Simulation summary

LDA gives a (100) slab of beta′-TiCu4 (11.6 Å film) a density of states within about 0.2 eV of the Fermi energy of 0.580 states/eV per atom. r2SCAN predicts that TaIr4Al5 [P4/mmm] has a density of states within about 0.2 eV of the Fermi energy of 0.214 states/eV per atom. HSE06 gives a (001) film of CoNi2 (about 10 Å thick, with Si for the outermost Ni) a density of states within about 0.2 eV of the Fermi energy of 0.292 states/eV per atom, a spin polarization around the Fermi energy of -7.32 % and a maximum atom-resolved spin moment of 2.200 μB. HSE06 gives Nb4Ru5Co [C2/m] a density of states within about 0.2 eV of the Fermi energy of 0.289 states/eV per atom. r2SCAN+rVV10 gives a (11-20) slab of CoCu2Al3 [P3m1] (8.2 Å film) a density of states within about 0.2 eV of the Fermi energy of 0.460 states/eV per atom, a spin polarization around the Fermi energy of -12.70 % and a maximum atom-resolved spin moment of 1.620 μB. r2SCAN gives the (010) surface of InGa3AsSb3 [Cm] (8.3 Å film) (remark: doubtful) a density of states within about 0.2 eV of the Fermi energy of 0.297 states/eV per atom. r2SCAN gives ScIn2Se4 [R-3m] a density of states within about 0.2 eV of the Fermi energy of 0.504 states/eV per atom. HSE06 predicts that the (10-10) surface of Sc2Au4ZnGa [R-3m] (6.6 Å film) has a density of states within about 0.2 eV of the Fermi energy of 0.404 states/eV per atom. r2SCAN+rVV10 predicts that a (100) slab of Pd5Ag2 [C2/c] (12.3 Å film) has a density of states within about 0.2 eV of the Fermi energy of 1.375 states/eV per atom. rev-vdW-DF2 gives a (110) slab of ZrTiPdIn [P4mm] (12.8 Å film) a density of states within about 0.2 eV of the Fermi energy of 0.988 states/eV per atom. r2SCAN predicts that a (100) slab of TiSi (titanium monosilicide) [Cmmm] (16.2 Å film) (remark: doubtful) has a density of states within about 0.2 eV of the Fermi energy of 0.549 states/eV per atom. r2SCAN gives the (110) surface of ScZrN2 [P4/mmm] (4.5 Å film) a density of states within about 0.2 eV of the Fermi energy of 0.352 states/eV per atom. SG4 predicts that a (10-10) slab of Sc3Pd2Ni [P-3m1] (3.9 Å film) has a density of states within about 0.2 eV of the Fermi energy of 0.744 states/eV per atom. HSE06 gives a (100) slab of ScB4 [P4/mbm] (10.4 Å film) a density of states within about 0.2 eV of the Fermi energy of 0.172 states/eV per atom. BEEF-vdW gives the (010) surface of BaPd2Al5 [Immm] (11.0 Å film) a density of states within about 0.2 eV of the Fermi energy of 0.448 states/eV per atom. MGGAC gives AuAl [Pnma] a density of states within about 0.2 eV of the Fermi energy of 0.223 states/eV per atom. r2SCAN+D3(BJ)-ATM gives a (110) slab of Sr2Ir [Fm-3m] (10.1 Å film) a density of states within about 0.2 eV of the Fermi energy of 0.946 states/eV per atom. r2SCAN predicts that CoVS3 [P21/m] has a density of states within about 0.2 eV of the Fermi energy of 0.409 states/eV per atom. BEEF-vdW predicts that Au2In6Sn [P-3m1] has a density of states within about 0.2 eV of the Fermi energy of 0.355 states/eV per atom. optB88-vdW gives a (100) slab of Sc2Pd2Ga [Immm] (8.5 Å film) a density of states within about 0.2 eV of the Fermi energy of 0.793 states/eV per atom. PBEsol predicts that a (11-20) slab of FeCo2 [P-3m1] (7.9 Å film) has a density of states within about 0.2 eV of the Fermi energy of 1.075 states/eV per atom, a spin polarization around the Fermi energy of -70.71 % and a maximum atom-resolved spin moment of 2.887 μB. HSE06 gives Ta2RuPt [I4/mmm] a density of states within about 0.2 eV of the Fermi energy of 0.524 states/eV per atom and an avg. Fermi velocity v_F of 6.780 10⁵ m/s. PBEsol gives the (010) surface of RbKN4 [C2/m] (8.9 Å film) a density of states within about 0.2 eV of the Fermi energy of 0.716 states/eV per atom. r2SCAN+SOC gives a (101) slab of AgCu4Zn5 [P4/mmm] (11.2 Å film) a density of states within about 0.2 eV of the Fermi energy of 0.262 states/eV per atom.